Computed values

TlRuO4 (P1) / r²SCAN (remark: the magnetic order is undecided) / largest atomic magnetic moment: 1.35 Bohr magnetons / magnetization: 0.06 T / Fermi-level spin polarization magnitude: 32 % / energy change from FM to the most stable non-FM ordering: -77 meV per magnetic atom
NiFeHTeO6 (P21, #4) / r2SCAN+U / largest atomic magnetic moment: 3.98 Bohr magnetons / energy change from FM to the most stable non-FM ordering: -48.7 meV per magnetic atom
ScTa6Ge (Pm, #6) / r²SCAN (remark: the magnetic order is undecided) / largest atomic magnetic moment: 0.06 Bohr magnetons / magnetization: 0.01 T / Fermi-level spin polarization magnitude: 1 % / energy change from FM to the most stable non-FM ordering: 0.0 meV per magnetic atom
Zr2WN4 (Cmmm, #65) / r²SCAN (remark: the magnetic order is undecided) / largest atomic magnetic moment: 0.12 Bohr magnetons / magnetization: 0.04 T / Fermi-level spin polarization magnitude: 11 %
Y2Cr3Ge (C2, #5) / r²SCAN / largest atomic magnetic moment: 3.37 Bohr magnetons / magnetization: 0.00 T / Fermi-level spin polarization magnitude: 0.00 % / energy change from FM to the most stable non-FM ordering: -335 meV per magnetic atom
LaYIrO5 (P21, #4) / r²SCAN (remark: the magnetic order is undecided) / largest atomic magnetic moment: 0.52 Bohr magnetons / magnetization: 0.12 T / Fermi-level spin polarization magnitude: 100 % / energy change from FM to the most stable non-FM ordering: 3 meV per magnetic atom
NaCo2InIr2S8 (P-1) / r2SCAN+rVV10 / largest atomic magnetic moment: 1.93 Bohr magnetons / magnetization: 0.00 T / energy change from FM to the most stable non-FM ordering: -44.4 meV per magnetic atom
Ti2V3P5 (Cmcm) / r2SCAN+rVV10 / largest atomic magnetic moment: 1.36 Bohr magnetons / magnetization: 0.00 T / Fermi-level spin polarization magnitude: 0.00 %